r2SCAN gives a (100)-oriented RbLiCuAlSnS₅ surface in P222₁, no. 17 a VBM depth below vacuum of 2.0 eV.
r2SCAN predicts that the silver copper niobium telluride AgCu₂NbTe₄ in P4̄2m, no. 111 has a mean atomic volume of 29 Å^3/atom.
r²SCAN+rVV10 gives the (0001) face of calcium tin telluride Ca₄Sn₃Te₇ in R3̄m, no. 166 a surface energy of 0.4 J m⁻².
r²SCAN+rVV10 gives Hf2RuTe2 in I4/mmm (remark: the magnetic order is undecided) a maximum on-site magnetic moment of 1.07 μ_B, a saturation magnetic polarisation Js of 0.11 T, an absolute spin polarisation at the Fermi level of 40 % and an energy of the lowest non-ferromagnetic order relative to the ferromagnetic state of 2.9 meV per magnetic atom.
r2SCAN gives the sodium vanadium nitride NaVN₂ in R32, no. 155 a ρ_calc of 2.69 g cm⁻³, an energy relative to competing phases of 95 meV per atom and a crystal binding energy relative to isolated atoms of 4.65 eV atom⁻¹.
r2SCAN predicts that a (001)-oriented Nb₈Si₁₁As₅ surface in P4mm, no. 99 has a surface energy of 0.9 J m⁻².
r2SCAN predicts that the yttrium magnesium zirconium oxide Y₂MgZrO₆ in P2₁/c, no. 14 (remark: without LO-TO splitting) has a highest phonon wavenumber at q = 0 (without LO–TO splitting) of 684 1/cm.
r2SCAN predicts that the (201̄) face of magnesium zirconium oxide Mg₂ZrO₄ in C2/m, no. 12 has a surface energy of 1.0 J m⁻².
r2SCAN gives a (011̄2)-oriented intermetallic Co₃Al₄ surface in R3̄m, no. 166 a WF of 4.5 eV.
r²SCAN+rVV10 gives intermetallic Ta₈W in I4/mmm, no. 139 a modulus of elasticity in shear of 76 GPa and an E of 203 GPa.
a search for hops corrected in HSE06 (with a learned potential, which alone relaxed some or all structures) gives the barium iridium oxide Ba₃IrO₆ in R3̄c, no. 167 (ion: Cu, by: interstitial, directions: 1) a copper interstitial migration energy along the most favorable pathway (HSE06) of 1.99 eV.
r2SCAN gives a (101)-oriented Si₅O₂N₂ surface in P2₁, no. 4 a VBM depth below vacuum of 5.4 eV.
r2SCAN gives the (100) face of hafnium zirconium iridium antimonide HfZrIr₂Sb₂ in P4̄m2, no. 115 (remark: may be polar) a surface energy of 1.8 J m⁻².
the study of doping limits (r²SCAN, against HSE06's band edges) predicts that ZnAl₂SiP₄ in I4̄2m, no. 121 has a p-type doping limit above the VBM of 0.55 eV, an n-type Fermi-level limit below EC of 0.19 eV and a min(n-type doping limit below CBM, p-type doping limit above VBM) of 0.19 eV.
r2SCAN gives Ir₂As₃Te in P2₁, no. 4 a net magnetization of 0.0 μB per atom.
r2SCAN predicts that the palladium aluminum oxide PdAlO₄ in I4₁md, no. 109 has an incompressibility of 225 GPa.
r2SCAN predicts that the (210) face of tantalum cobalt silicide TaCoSi in Pnma, no. 62 (spin-restricted) has a WF of 4.7 eV.
G0W0 with spin-orbit coupling gives the scandium indium selenide ScInSe₂ in R3̄m, no. 166 a computed VBM–CBM gap of 0.9 eV.
r²SCAN+rVV10 gives Cs₂Ca₆Au₂PbSb₃ in P4mm, no. 99 a modulus of elasticity in shear of 14 GPa and an E of 35 GPa.
r2SCAN predicts that the (022̄1) face of iron zinc carbide Fe₃ZnC in R3̄m, no. 166 has a surface energy of 2.4 J m⁻².
r²SCANh predicts that MgSc₆C₂O₆ in Fm3̄m, no. 225 has a formation energy of -2.8 eV atom⁻¹.
PBEsol gives the silver tantalum vanadium oxide AgTa₃V₂O₁₃ in R3̄c, no. 167 a ρ_calc of 6.87 g cm⁻³ and an energy relative to competing phases of 77 meV per atom.
r²SCANh gives Rb₃₁RaAcTi₇O₃₂ in P1, no. 1 a computed VBM–CBM gap of 3.0 eV.
HSE06 predicts that lead chloroiodide (PbICl) in Pnma, no. 62 has a computed VBM–CBM gap of 3.5 eV.